Calculated properties

We ran hybrid DFT (HSE06) on an Al-for-Hf substitution adjacent to a Sr-for-Hf substitution (Al_Hf–Sr_Hf) in orthorhombic hafnium(IV) oxide in Pca2₁, orthorhombic and found that its metastable transition level above valence band (+2/+1) is 0.42 eV, its metastable transition level below conduction band (+2/+1) is 5.66 eV, its metastable transition level above valence band (-2/-3) is 1.62 eV and its metastable transition level below conduction band (-2/-3) is 4.46 eV.

We ran r²SCAN+rVV10 on the (112) surface plane of tetragonal rubidium hexaiodotellurate(IV) (top layer half a plane of I, then half a plane of I and I, from the bulk band edges) and found that its electron affinity is 4.53 eV.

We ran r²SCAN with HSE06 band edges on interstitial O in NaCa2Si3O8(OH) in P-1 and found that its unpaired electrons (charge +2) is 0.00, its unpaired electrons (charge +1) is 1, its unpaired electrons (charge 0) is 0.00 and its unpaired electrons (charge -2) is 0.00.

When a missing Br atom (v_Br) in triclinic C₂₁H₁₄BrClN₂ in P1̄, triclinic (in equilibrium with the host's decomposition products) is calculated with r²SCAN+rVV10 with HSE06 band edges, the formation energy with Fermi level in mid gap is 1.17 eV.

When the monoclinic CrFeO₆Y₂(101̄) surface in P2₁/c, monoclinic (top layer 2 O, then O, from the bulk band edges) is calculated with hybrid DFT (HSE06), the electron affinity is 2.94 eV.

When interstitial O in clinopyroxene MgGeO3 in C2/c is calculated with r²SCAN with HSE06 band edges (remark: further charges may be stable), the unpaired electrons (charge +1) is 1, the unpaired electrons (charge 0) is 0.00 and the unpaired electrons (charge -2) is 0.00.

When an O interstitial (Oᵢ) in orthorhombic yttrium tungstate is calculated with r²SCAN with HSE06 band edges, the emission width at 300 K (hole capture at charge -1) is 0.89 eV.

When the orthorhombic B₄S₇Sr(110) surface in Pmn2₁, orthorhombic (top layer S, then Sr) is calculated with DFT (r2SCAN), the outer atoms move out from slab middle (S) is 0.15 Å.

We ran DFT (r2SCAN) on the orthorhombic BaCuSn₂(010) surface in Cmcm, orthorhombic (top layer Cu, then 2 Sn) and found that its work function is 4.59 eV.

When the orthorhombic AsCoNb(210) surface in Pnma, orthorhombic (top layer As, then Nb) is calculated with DFT (r2SCAN), the surface energy is 1.60 J/m2.

We ran r²SCAN with HSE06 band edges on a Si-for-B substitution (Si_B) in orthorhombic B₂CsNbO₆ in Pmn2₁, orthorhombic and found that its zero phonon line (hole capture at charge 0) is 4.13 eV, its relaxation energy (hole capture at charge 0) is 0.97 eV, its mean phonon energy (hole capture at charge 0) is 102 meV, its classical barrier to nonradiative capture (hole capture at charge 0) is 2.56 eV, its emission peak if radiative (hole capture at charge 0) is 3.16 eV and its emission width at 300 K (hole capture at charge 0) is 0.76 eV.

When the Ru–Ti antisite pair in orthorhombic O₈Ru₃Ti in Immm, orthorhombic (charge: 0) is calculated with DFT (r2SCAN), the energy to exchange two nearby atoms is -0.03 eV.

We ran DFT (r2SCAN) on the (001) surface of Cu2MgO3 in Pmmn (ending in Mg over O and 2 Cu) and found that its surface energy is 0.82 J/m2.

When a Cl-for-O substitution adjacent to an Y-for-Al substitution (Cl_O–Y_Al) in α-aluminum(III) oxide in R3̄c, rhombohedral is calculated with hybrid DFT (HSE06) (remark: shallow levels aren't counted), the highest stable charge is 2 e.

When Li on Hg's site in Hg2ZnS3 in Cmc21 is calculated with r²SCAN with HSE06 band edges, the transition level above valence band (0/-1) is 0.04 eV and the transition level below conduction band (0/-1) is 1.22 eV.

We ran DFT (r2SCAN) on the Pd–Sn antisite pair in hexagonal ErPdSn in P6̄2m, hexagonal (charge: 0) and found that its energy to exchange two nearby atoms is 1.43 eV.

We ran RPA+ on HSE06's orbitals on Feᵢ diffusion in orthorhombic disilicon dinitride oxide (q = +2, unpaired electrons: 4) (remark: this method missed its lab check) and found that its migration barrier (along [0 0 1]) is 0.74 eV.

When an Ag-for-Zn substitution adjacent to a missing Zn atom (Ag_Zn–v_Zn) in zinc blende ZnS is calculated with DFT (r2SCAN) (remark: Ag_Zn–v_Zn can rearrange into a lower defect), the binding energy (positive if they attract) (Ag_Zn(-1) + v_Zn(0) → Ag_Zn–v_Zn(-1)) is 0.48 eV, the binding energy (positive if they attract) (Ag_Zn(-1) + v_Zn(-1) → Ag_Zn–v_Zn(-2)) is 0.03 eV and the binding energy (positive if they attract) (Ag_Zn(-1) + v_Zn(-2) → Ag_Zn–v_Zn(-3)) is -0.89 eV.

When the monoclinic Cs₂GeSe₄(111̄) surface in C2/m, monoclinic (top layer Cs, then Se) is calculated with r²SCAN+rVV10, the tensile surface stress averaged over directions is 0.1 N/m.

We ran DFT (r2SCAN) on the 3R-La₂Ni₇(101̄1) surface (top layer Ni, then La, Ni and La and, on the other side, top layer La, then Ni, La and Ni) and found that its mean surface energy is 1.57 J/m² and its mean tensile surface stress averaged over directions is 2.7 N/m.

When a N-for-O substitution (N_O) in Rh2O3(II)-type gallium sesquioxide (8d site (0.15, 0.39, 0.4), growth conditions most favorable to the defect) is calculated with r²SCAN with HSE06 band edges (remark: further charges may be stable), the formation energy with Fermi level at valence band top (charge +3) is -1.13 eV, the formation energy with Fermi level at valence band top (charge +2) is 0.10 eV, the formation energy with Fermi level at valence band top (charge +1) is 1.47 eV, the formation energy with Fermi level at valence band top (charge 0) is 3.10 eV and the formation energy with Fermi level at valence band top (charge -1) is 5.42 eV.

We ran r²SCAN+rVV10 on the tetragonal KPPdS₄(102) surface in P4₂/mnm, tetragonal (top layer half a plane of P, then S) and found that its outer atoms move out from slab middle (P) is -0.48 Å.

We ran r²SCAN+rVV10 on the monoclinic rubidium tetraiodozincate(010) surface in P2₁/m, monoclinic (top layer I, then Rb₂ZnI₂, from the bulk band edges) and found that its electron affinity is 2.65 eV.

We ran r²SCAN+U on the orthorhombic CoO₅Sn₂(100) surface in Cmcm, orthorhombic (top layer CoO5Sn2, then CoO5Sn2) and found that its moment within spheres of topmost atoms (Co) is 2.55 μB.